{"compound": "GePdTa", "space_group": "P63mc, No. 186", "method": "optB86b-vdW", "E_f [eV atom⁻¹]": -0.27}
{"compound": "CdCN2 (cadmium carbodiimide)", "space_group": "R-3m, No. 166", "system": "+1.5% shear deformation between [0001] and [11-20]", "method": "N12", "lowest zone-center optical phonon frequency (negative if imaginary) [cm-1]": 180.4}
{"compound": "Ca4MgS3Te2", "space_group": "Imm2, No. 44", "method": "SevenNet-l3i5+D3(BJ) (machine-learned potential)", "remark": "doubtful: the cell and its end members may not have kept one structure", "mixing energy relative to Ca4MgS5 and Ca4MgTe5 in the Immm structure [meV/atom]": 68.84}
{"compound": "AgAlMg2S4", "space_group": "I-42m, No. 121", "method": "PBEsol", "remark": "without LO-TO splitting", "ω_max(Γ) [cm-1]": 429}
{"compound": "AsGaInSb", "space_group": "I212121, No. 24", "method": "r2SCAN", "E_f [eV atom⁻¹]": -0.29}
{"compound": "Ag4Cu4Ge", "space_group": "I4/mmm, No. 139", "method": "PBEsol", "E_f [eV atom⁻¹]": 0.11}
{"compound": "AgBrCl", "space_group": "P21/m, No. 11", "method": "HSE06+D3(BJ)", "E_f [eV atom⁻¹]": -0.34}
{"compound": "Cd2Mg2S3Se", "space_group": "Pmm2, No. 25", "system": "under 1 GPa pressure", "method": "PBEsol", "calculated energy gap [eV]": 1.77}
{"compound": "Nb5Fe", "space_group": "P4/mmm", "system": "-0.8% biaxial strain in the (001) plane", "method": "MEAM (force field)", "lowest zone-center optical phonon frequency (negative if imaginary) [cm-1]": 62.92}
{"compound": "CoIrNbRu", "space_group": "Pmmm, No. 47", "system": "+0.8% isotropic strain within the (001) plane", "method": "PBEsol", "lowest zone-center optical phonon frequency (negative if imaginary) [cm-1]": 142.4}
{"compound": "In3LaLu2", "space_group": "P4/mmm, No. 123", "method": "PET-OMat-S (machine-learned potential)", "elastic stiffness coefficient c11 [GPa]": 51.95, "elastic stiffness coefficient c12 [GPa]": 57.69, "elastic stiffness coefficient c13 [GPa]": 49.13, "elastic stiffness coefficient c33 [GPa]": 69.45, "elastic stiffness coefficient c44 [GPa]": 43.11}
{"compound": "TaAg2Cu3", "space_group": "P4mm", "method": "r2SCAN", "E_f [eV atom⁻¹]": 0.16}